Compound & Symmetry & Case & Theory & Result \\
\hline
Pd5Se4 & P21/c & (001) surface, 10.8 Å film & GGA-PBEsol & mean distance to the nearest neighbour 2.417 Å; distance between the film's outermost nuclei 8.812 Å; shortest distance between two atoms 2.394 Å \\
CsPbTlCl6 & P312 & (11-20) surface, 14.4 Å film & r²SCAN & mean distance to the nearest neighbour 2.690 Å; distance between the film's outermost nuclei 12.97 Å; shortest distance between two atoms 2.420 Å \\
MoReS$_2$Te$_2$(110) surface & Imm2 & 5.0 Å thin film & r²SCAN & mean distance to the nearest neighbour 2.474 Å; distance between the film's outermost nuclei 3.901 Å; shortest distance between two atoms 2.311 Å \\
NbPt2 & Immm & (110) surface, 6.8 Å film & r²SCAN & mean distance to the nearest neighbour 2.678 Å; distance between the film's outermost nuclei 4.638 Å; shortest distance between two atoms 2.676 Å \\
Cu2GeSe2Te & Imm2 & (100) surface, 8.1 Å film & r²SCAN & mean distance to the nearest neighbour 2.396 Å; distance between the film's outermost nuclei 6.719 Å; shortest distance between two atoms 2.325 Å \\
AgCa$_6$Ga$_5$(100) surface & Cmmm & 7.7 Å thin film & GGA-PBEsol & mean distance to the nearest neighbour 3.082 Å; distance between the film's outermost nuclei 5.266 Å; shortest distance between two atoms 2.979 Å \\
TaNi2Al5 & I4/mmm & (100) surface, 9.8 Å film & r²SCAN & mean distance to the nearest neighbour 2.474 Å; distance between the film's outermost nuclei 8.104 Å; shortest distance between two atoms 2.324 Å \\
BrCoTe & Pmmn & 2D sheet, 1 monolayer & r²SCAN+rVV10 & mean distance to the nearest neighbour 2.455 Å; height between the outermost atoms 5.558 Å; lattice constant a 3.604 Å; lattice constant b 5.100 Å \\
CdHg$_2$Se$_5$Zn$_2$(100) surface & I$\bar{4}$m2 & 4.2 Å thin film & HSE & mean distance to the nearest neighbour 2.482 Å; distance between the film's outermost nuclei 2.733 Å; shortest distance between two atoms 2.378 Å \\
FeNi$_2$(001) surface & I4$_1$/amd & 10.5 Å thin film & r²SCAN & mean distance to the nearest neighbour 2.451 Å; distance between the film's outermost nuclei 8.853 Å; shortest distance between two atoms 2.418 Å \\
Mg$_2$Pt$_3$Ta(110) surface & P4/mmm & 8.1 Å thin film & r²SCAN & mean distance to the nearest neighbour 2.707 Å; distance between the film's outermost nuclei 6.729 Å; shortest distance between two atoms 2.644 Å \\
Ir & P63/mmc & (0001) surface, 6.6 Å film & r²SCAN & mean distance to the nearest neighbour 2.687 Å; distance between the film's outermost nuclei 4.359 Å; shortest distance between two atoms 2.687 Å \\
Mo$_4$TaW$_3$(010) surface & Immm & 11.2 Å thin film & r²SCAN & mean distance to the nearest neighbour 2.693 Å; distance between the film's outermost nuclei 9.029 Å; shortest distance between two atoms 2.663 Å \\
AsGaIn$_4$P$_4$(100) surface & Imm2 & 6.2 Å thin film & HSE & mean distance to the nearest neighbour 2.500 Å; distance between the film's outermost nuclei 4.816 Å; shortest distance between two atoms 2.368 Å \\
MoO$_2$Sc(10$\bar{1}$0) surface & R$\bar{3}$m & 4.4 Å thin film & GGA-PBEsol & mean distance to the nearest neighbour 1.955 Å; distance between the film's outermost nuclei 4.394 Å; shortest distance between two atoms 1.800 Å \\
BaP$_2$SrZn(110) surface & Cmc2$_1$ & 8.2 Å thin film & HSE & mean distance to the nearest neighbour 2.616 Å; distance between the film's outermost nuclei 8.349 Å; shortest distance between two atoms 2.291 Å \\
Hf$_5$Ru$_6$Zr(010) surface & Cmmm & 13.6 Å thin film & r²SCAN & mean distance to the nearest neighbour 2.738 Å; distance between the film's outermost nuclei 11.50 Å; shortest distance between two atoms 2.634 Å \\
FeSiTi(010) surface & Pnma & 9.7 Å thin film & GGA-PBEsol & mean distance to the nearest neighbour 2.335 Å; distance between the film's outermost nuclei 8.004 Å; shortest distance between two atoms 2.203 Å \\
HfO$_8$RuW$_2$(010) surface & Cmm2 & 6.9 Å thin film & r²SCAN & mean distance to the nearest neighbour 1.919 Å; distance between the film's outermost nuclei 6.464 Å; shortest distance between two atoms 1.837 Å \\
InGaS2 & Cm & sheet, 3 layers & HSE06+D3 & mean distance to the nearest neighbour 2.390 Å; height between the outermost atoms 12.87 Å; mean spacing of the layers 4.954 Å \\
TiNb2Ru3 & P4/mmm & (101) surface, 11.6 Å film & r²SCAN & mean distance to the nearest neighbour 2.592 Å; distance between the film's outermost nuclei 10.31 Å; shortest distance between two atoms 2.488 Å \\
F$_2$IKO$_2$(100) surface & Pca2$_1$ & 8.3 Å thin film & HSE & mean distance to the nearest neighbour 2.000 Å; distance between the film's outermost nuclei 7.255 Å; shortest distance between two atoms 1.760 Å \\
FeNi$_2$Pt$_2$(11$\bar{2}$0) surface & R3m & 6.6 Å thin film & r²SCAN & mean distance to the nearest neighbour 2.480 Å; distance between the film's outermost nuclei 5.316 Å; shortest distance between two atoms 2.329 Å \\
AuC$_2$SV$_4$(11$\bar{2}$0) surface & P$\bar{6}$m2 & 4.5 Å thin film & r²SCAN & mean distance to the nearest neighbour 2.084 Å; distance between the film's outermost nuclei 4.074 Å; shortest distance between two atoms 1.939 Å \\
SrTiO3 & R-3 & (10-11) surface, 17.8 Å film & HSE & mean distance to the nearest neighbour 1.971 Å; distance between the film's outermost nuclei 17.31 Å; shortest distance between two atoms 1.745 Å \\
AuHf$_2$Ta(110) surface & P4/mmm & 9.5 Å thin film & r²SCAN & mean distance to the nearest neighbour 2.813 Å; distance between the film's outermost nuclei 7.125 Å; shortest distance between two atoms 2.761 Å \\
CaCu$_2$O$_3$(100) surface & Pmmn & 4.1 Å thin film & r²SCAN & mean distance to the nearest neighbour 1.902 Å; distance between the film's outermost nuclei 2.159 Å; shortest distance between two atoms 1.828 Å \\
CuGa$_2$Ti$_6$(10$\bar{1}$0) surface & P$\bar{6}$2m & 12.6 Å thin film & r²SCAN & mean distance to the nearest neighbour 2.626 Å; distance between the film's outermost nuclei 11.13 Å; shortest distance between two atoms 2.493 Å \\
RhRuSi$_2$Sr(100) surface & I$\bar{4}$m2 & 6.2 Å thin film & r²SCAN & mean distance to the nearest neighbour 2.528 Å; distance between the film's outermost nuclei 4.633 Å; shortest distance between two atoms 2.318 Å \\
AuFe$_2$Rh & - & (100)-oriented film, approximately 8 Å in thickness, {110}-oriented in the parent tetragonal frame, zinc in place of the outermost gold & GGA-PBEsol & mean distance to the nearest neighbour 2.538 Å; height between the outermost atoms 5.634 Å; distance from a replaced site to the nearest atom of the rest of the film 2.573 Å \\
LaLi$_2$NaP$_2$(10$\bar{1}$0) surface & P$\bar{3}$m1 & 11.1 Å thin film & HSE & mean distance to the nearest neighbour 2.574 Å; distance between the film's outermost nuclei 9.982 Å \\
Ru$_2$TaTi$_3$(110) surface & P4/mmm & 4.3 Å thin film & r²SCAN & mean distance to the nearest neighbour 2.512 Å; distance between the film's outermost nuclei 2.171 Å; shortest distance between two atoms 2.451 Å \\